crystal	space group	system	method	remark	result
BaYCu2O5	P4/mmm	-2.25% biaxial strain in the (001) plane, other dimensions held	DFT-PBE	doubtful	energy relative to the unstrained structure 17.20 meV per atom
Zr2Rh2BiSb	R3m	+0.5% uniaxial strain along [0001]	DFT-PBE	-	energy relative to the unstrained structure 0.232 meV per atom; uniaxial tensile stress (negative in compression) 0.734 GPa
Ge2ZrSnO6	R3m	+2% biaxial strain in the (10-10) plane, other dimensions held	DFT (LDA)	-	energy relative to the unstrained structure 8.538 meV per atom; mean biaxial stress (tension positive) 5.122 GPa
In4P3As	R3m	+1% biaxial strain in the (0001) plane	DFT-PBEsol	-	energy relative to the unstrained structure 2.087 meV per atom; mean biaxial stress (tension positive) 1.284 GPa